Simulation summary

With transition-state theory on HSE06-D3(BJ)//r2SCAN+rVV10, we obtain for the reaction O-Sc(C5H5)2* + H2O → O-Sc(C5H5)(OH)* + CpH (co-reactant's ligand exchange; following O-H* + ScCp3 → O-Sc(C5H5)2* + CpH; the grafted Sc is bonded to one O and one OH of the surface) on α-cristobalite SiO2(101) surface with 4.9 single silanol groups/nm² (slab area 1.63 nm² per cell) (remark: r2SCAN+rVV10 missed its lab check on barriers; the products lie above the transition state) a log10(r/s⁻¹) per free site from the gas at 1 Torr and 300 °C of 3.0, a log10(r/s⁻¹) per free site from the gas at 1 Torr and 400 °C of 2.8, a common logarithm of the rate coefficient in s⁻¹ for reaction from the adsorbed state at T = 100 °C of -0.6, a common logarithm of the rate coefficient in s⁻¹ for reaction from the adsorbed state at T = 200 °C of 2.0, a common logarithm of the rate coefficient in s⁻¹ for reaction from the adsorbed state at T = 300 °C of 3.7 and a common logarithm of the rate coefficient in s⁻¹ for reaction from the adsorbed state at T = 400 °C of 4.9.
Calculations on the reaction GeCl4(g) → GeCl3* + Cl* (dissociative adsorption) at neighbouring atoms of two dimers in one row (bare Si and bare Si) on H/Si(001)-(2×1), H-covered everywhere but the reaction site (periodic surface cell, 2.36 nm²) with transition-state theory on HSE06-D3(BJ)//r2SCAN+rVV10 (remark: r2SCAN+rVV10 missed its lab check on barriers; a lower path may exist) yield a log10(rate/s⁻¹) per free site from the gas at 1 Torr, 400 °C of 3.7, a log10(rate/s⁻¹) per free site from the gas at 1 Torr, 600 °C of 3.3, a log10(rate/s⁻¹) per free site from the gas at 1 Torr, 800 °C of 3.1, a log10(rate/s⁻¹) per free site from the gas at 1 Torr, 1000 °C of 3.0, a log10 of the rate coefficient in s⁻¹ for crossing the barrier out of the adsorbed state at 400 °C of 11.0 and a log10 of the rate coefficient in s⁻¹ for crossing the barrier out of the adsorbed state at 600 °C of 11.3.